First-principles data

Within r²SCAN ΔSCF, the metal atom (of those within 4 Å) whose 1s level changes most at an O vacancy (charge +2) in amorphous In-Ga-Zn oxide (In:Ga:Zn = 4:1:1) (remark: not checked against measurements; a learned potential made the glass; without the cell's charged background, about 0.2 eV higher per unit of positive charge; most sites include a lasting rearrangement of the glass) is found to have an In 3d BE shift vs. the defect-free film's In mean (average of 13 In sites) of 0.32 eV, a lowest In 3d binding energy shift among 13 In sites with respect to the In average in the defect-free film of -0.64 eV and a ΔBE(In 3d) relative to the In mean in the defect-free film (max of 13 In sites) of 0.81 eV.
Within r²SCAN-D4/SMD//B3LYP-D4, Ga–As bond oxidation in GaCl<sub>2</sub>(H<sub>2</sub>O)-AsH<sub>2</sub> (GaAs cluster model) by aqueous Br<sub>2</sub> (reactants plus 3 explicit H2O, etchant conc. 1 M, multistep oxidative route) (remark: this method missed its lab check; in ωB97M-V/SMD it lies below a neighboring minimum, so is no barrier from that side; includes the metal's uptake of water; the metal may hold too few waters) is found to have a G(TS5) − G(separated reactants) for H transfer at 25 °C of -133.7 kJ/mol.
An N atom (in C6H18N3Sn; bonded to 2 C and Sn, and to Si of the surface; one of 2 alike) of reacted Sn(NMe2)4 (split into C6H18N3Sn (on Co and Si) and C2H6N (on Si)) on clean Si-Co-Si trilayer-terminated CoSi<sub>2</sub>(111) (adsorbate coverage of 0.91 per nm²) was studied in r²SCAN on r²SCAN+rVV10 geometries (remark: other products may be lower), where its N Bader charge (ground state) equals -1.44 e, its atoms-in-molecules (AIM) charge on N with the core vacancy present and its charge counted equals -1.30 e, its screening electrons gained by the adsorbate with the core hole (Bader count, which overstates charge transfer) equals 0.60 and its initial-state N 1s CLS range over like atoms (max − min) equals 0.20 eV.
A C atom (bonded to 3 H and C) of intact adsorbed EtOH on uncovered, distorted (100) face of TaN in its cubic phase (adsorbate coverage of 0.65 per nm²) was studied in PBEsol ΔSCF on r²SCAN+rVV10 geometries (remark: not checked against measurements; the thin slab distorts; the surface is metastable, as it has a lower form; the slab is probably too thin, so it may be 0.4 eV off; the hole is probably overscreened in this small cell), where its core-level C 1s binding-energy shift (relative to C bonded to 3 H and C in gaseous EtOH, after adding the adsorbate-free surface's work function) equals -1.03 eV.